First-principles data

1. IrAlF6 [R-3]: SCAN+rVV10 (remark: doubtful: it includes the strain energy of another functional's geometry) formation energy -2.67 eV per atom
2. trigonal AsGaGeTe [P3m1]: r2SCAN+rVV10 (remark: doubtful: it includes the strain energy of another functional's geometry) formation energy -0.18 eV per atom
3. BaCuAs2 [Cmcm]: r2SCAN formation energy -0.75 eV per atom
4. rhombohedral CrGeTe3 [R-3]: HSE06 (remark: doubtful: it includes the strain energy of another functional's geometry) formation energy -0.35 eV per atom
5. Sb4Se4Br3Cl [Cm]: r2SCAN+D3(BJ) formation energy -0.56 eV per atom
6. monoclinic FeMo2NiTa2 [C2/m]: PET-OMat-S (machine-learned potential) formation energy -0.07 eV per atom
7. Ag2CdSnS3Se [Cm]: PET-MAD-S 1.6 (machine-learned potential) formation energy -0.46 eV per atom
8. orthorhombic Au3Sb [Pmmn]: AM05 (remark: doubtful: it includes the strain energy of another functional's geometry) formation energy 0.03 eV per atom
9. CsZnSbCl6 [P312]: PBEsol formation energy -1.27 eV per atom
10. hexagonal Si5Ti3 [P-62m]: MS0 formation energy -0.23 eV per atom
11. monoclinic Pb2Se4SnZn [Pm]: vdW-DF formation energy -0.54 eV per atom
12. trigonal CsF6RbS [P3m1]: r2SCAN+rVV10 (remark: doubtful: it includes the strain energy of another functional's geometry) formation energy -2.34 eV per atom
13. rhombohedral ordered AlP0.5Sb0.5 [R3m]: MACE-MPA-0+D3(BJ) (machine-learned potential) formation energy -0.26 eV per atom
14. CaMg3PAsI2 [Pm]: LDA formation energy -1.09 eV per atom
15. tetragonal As2Hf [P4/nmm]: HSE06 formation energy -0.85 eV per atom
16. SnGe4 [R3m]: PET-OMat-S (machine-learned potential) formation energy 0.04 eV per atom